Simulation summary

With r²SCAN+D4, we obtain for Ga$_5$Bi$_2$ in R-3m, #166 a theoretical electronic band gap of 0.00 eV.
With r²SCAN, we obtain for Sc$_3$AsSe in R3m, #160 (remark: the magnetic order is undecided) a maximum magnetic moment on an individual atom of 0.35 Bohr magnetons, a magnetic polarization J of 0.14 T, a magnitude of the spin polarisation P at the Fermi energy of 15 % and an energy change from FM to the most stable non-FM ordering of 1 meV per magnetic atom.